Q: What does r2SCAN give for Cd at the Hg position in orthorhombic ordered Mg<sub>0.75</sub>Hg<sub>0.25</sub>Se [Pmn2<sub>1</sub>] (1 out of 4)?
A: The energy of substitution is -1.08 eV.

Q: What does PBEsol give for Ga at the Zn position (site 1 of 2) in tetragonal MgTiRh<sub>4</sub>Zn<sub>2</sub> [P4/mmm] (1 out of 8)?
A: The energy of substitution is -1.10 eV.

Task: estimate the TM result for Au at the Hg position in hexagonal YHg<sub>3</sub> [P6<sub>3</sub>/mmc] (1 out of 18) (remark: doubtful: it includes the strain energy of another functional's geometry).
Answer: energy of substitution -0.14 eV

Q: What does PBEsol give for Ag at the Mg position in triclinic MgCd<sub>2</sub>ZnTe<sub>4</sub> [P1] (1 out of 4)?
A: The energy of substitution is 2.11 eV.

Task: estimate the LDA result for Hg at the Al position (next to 2 P and 2 Sb) in tetragonal Al<sub>3</sub>P<sub>2</sub>Sb [I-4m2] (1 out of 15) (remark: doubtful: it includes the strain energy of another functional's geometry).
Answer: energy of substitution 1.18 eV

Task: estimate the SevenNet-0 (machine-learned potential) result for C at the P position in tetragonal LaRhP [I4<sub>1</sub>md] (1 out of 10).
Answer: energy of substitution 2.67 eV

Task: estimate the HSE06 result for C at the Se position (site 2 of 3) in enargite-type copper selenophosphate (1 out of 16) (remark: doubtful: it includes the strain energy of another functional's geometry).
Answer: energy of substitution 3.62 eV

Q: What does PET-MAD-S 1.6 (machine-learned potential) give for Zn at the Al position in tetragonal Pt<sub>5</sub>AlSi [P4/mmm] (1 out of 4)?
A: The energy of substitution is 1.41 eV.